First-principles data

| Formula | Symmetry | Case | Functional | Remark | Result |
|---|---|---|---|---|---|
| HfZrO4 | Pc | Sc on Hf's site next to Y on Zr's site, polar orthorhombic phase, Hf and Zr in alternate (001) planes, charge -1, spin 1/2, about C1 symmetry, nucleus: O with 1 Sc at 2.12 Å, 1 Hf at 2.17 Å and 1 Y at 2.37 Å, with the most spin | r2SCAN on HSE06 geometries | this charge is never the stable one; in a test radical the isotropic part was over 25% off the all-electron value | isotropic part of the ¹⁷O hyperfine tensor -84.8 MHz; uniaxial hyperfine constant b of the oxygen-17 nucleus (A∥ = a + 2b) -105 MHz |
| W(NtBu)2(NMe2)2 adsorbed on bare rutile TiO2(110) | - | molecular adsorption, coverage 0.65 nm⁻² | r2SCAN+rVV10 | partly dissociated, with a bond stretched by over 18%; at best metastable, as a reacted form is lower in r2SCAN+rVV10 | substrate deformation energy E_def,sub 1.76 eV; adsorbate contribution to the deformation energy 2.76 eV; interaction term of the adsorption energy, with adsorbate and surface in their deformed geometries -6.42 eV; nonlocal dispersion contribution to the adsorption energy -1.13 eV |
| cluster of 5 tantalum atoms on adsorbate-free CoSi₂(111) whose surface is a Si-Co-Si trilayer | - | lowest total energy among the structures sampled, no cluster-surface reaction | RPBE | the same calculation in r2SCAN+rVV10 missed its lab check; a larger cell may hold a lower, longer shape; rests on an intact structure that is metastable against reacting with the surface | ΔE of fission into supported clusters of size 3 and 2 0.18 eV |
| a-Ga₂O₃ | - | reaction Ga-O + HF → Ga-F + H-O of one molecule with one Ga-O bond, local geometry of one site selected for a low transition state: Ga–O 1.79 Å, Ga–O–Ga 103°, 4 O nearest neighbours at the attacked Ga, 2 Ga at the leaving O | rev-vdW-DF2 on r2SCAN+rVV10 geometries | the same calculation in r2SCAN+rVV10 missed its lab check on reaction energies; a learned potential made the glass; other bonds change too; the search is unsure in glasses with a metal; the molecule falls apart with next to no barrier; the attacked bond doesn't fully break | reaction energy relative to the gas-phase molecule and the pristine glass (negative = exothermic) -1.29 eV |
| amorphous SiO2 with one OH group to six Si (modelled as Si36O75H6) | - | one NO molecule | PBE0-D3(BJ) on r2SCAN+rVV10 geometries | not checked against measurements; the glass is a bond-switching model; the search can miss sites where the gas takes an electron or reacts; in some cells the top is approximate, as no saddle converged, or what the saddle joins is unconfirmed | median E_a for permeation (highest transition state on the easiest route through the glass vs. the free gas, n = 5 cells) 0.63 eV; median diffusion activation energy E_D (5 cells, maximum along the most favourable pathway through the glass, measured from the most stable site) 0.89 eV |
| gas-phase dissociative ionization e⁻ + SeH(NHtBu) → Se(NHtBu)⁺ + H + 2 e⁻ | - | - | r2SCAN-D4//ωB97X-D3(BJ) | not checked against measurements | thermochemical threshold E_th(0 K) 10.38 eV |
| TiN | Fm3̄m | vacancy-mediated migration of osmium, N-site species + V_N pair, chemical-potential range cut off by elemental precipitation or spontaneous vacancies, stability against other compounds not imposed | PBEsol on r2SCAN geometries | the same calculation in r2SCAN missed its lab check; diffusion in real samples may be far faster | diffusion activation energy at the equilibrium vacancy concentration under Ti-rich conditions 2.34 eV; diffusion activation energy at the equilibrium vacancy concentration under N-rich conditions 4.88 eV |
| baddeleyite-type HfO₂ | - | nitrogen–calcium defect pair (NO–CaHf), charge +2, spin 1/2, on the O site with 3 Hf at a mean 2.08 Å, about C1 symmetry, nucleus: Ca with 6 O at 2.11 to 2.32 Å and 1 N at 2.49 Å, part of the defect, 2.49 Å from the atom with the most spin | r2SCAN on HSE06 geometries | the isotropic part lacks core polarization | a_iso for calcium-43 -1.40 MHz; anisotropic ⁴³Ca hyperfine constant b (A∥ = a + 2b) -0.30 MHz |